First-principles data

| formula | symmetry | case | theory | remark | defect formation energy [eV] |
|---|---|---|---|---|---|
| ScGe2SbTe5 | P3m1 | neutral Sc-on-Sb antisite, 36-atom cell, from the pure elements | MACE-MPA-0 (machine-learned potential) | doubtful: it includes the strain energy of another functional's geometry | -2.33 |
| Co2P | I4/mmm | neutral P vacancy, under +1.5% of biaxial strain in the (001) plane, 24-atom cell, Co-rich | PBEsol | - | 4.44 |
| NbWSe4 (niobium tungsten selenide) | P-6m2, No. 187 | neutral native Se interstitial, 54-atom cell, from the pure elements | optB88-vdW | doubtful: it includes the strain energy of another functional's geometry | 2.80 |
| AlBNP | P-6m2, No. 187 | neutral P-site vacancy, under +1.5% of biaxial strain in the (0001) plane (on the ordered crystal's own axes), 48-atom cell, from the pure elements | PBE+D3(BJ) | - | 6.19 |
| ordered In0.5Ga0.5As | Pm, No. 6 | neutral native As interstitial, 32-atom cell, from the pure elements | LDA | doubtful: it includes the strain energy of another functional's geometry | 2.09 |
| intermetallic ZnPb | Pm-3m, No. 221 | neutral Zn-site vacancy, 32-atom cell, Pb-rich | r2SCAN | doubtful: it includes the strain energy of another functional's geometry | -0.15 |
| theta-Al2O3 | - | neutral Li interstitial defect, 30-atom cell, Al-rich | WC | doubtful: it includes the strain energy of another functional's geometry | 2.84 |
| Zn3SeTe2 | I-4m2, No. 119 | neutral Te antisite on the Se site, 30-atom cell, from the pure elements | PBEsol | - | 0.46 |